Simulation summary

Crystal, Space group, System, Theory, Result
Hf2Ti2CN3, Pmm2, "+3% biaxial strain in the (010) plane, other dimensions held", PBE, density of states within about 0.2 eV of the Fermi energy 0.380 states/eV per atom; E_strain 34.60 meV per atom; half-trace of the in-plane stress tensor (compression negative) 15.73 GPa
rhombohedral SnP3, No. 166, +4.5% uniaxial strain along [0001], optB88-vdW, density of states within about 0.2 eV of the Fermi energy 0.230 states/eV per atom; E_strain 4.036 meV per atom; uniaxial stress σ (positive in tension) 1.291 GPa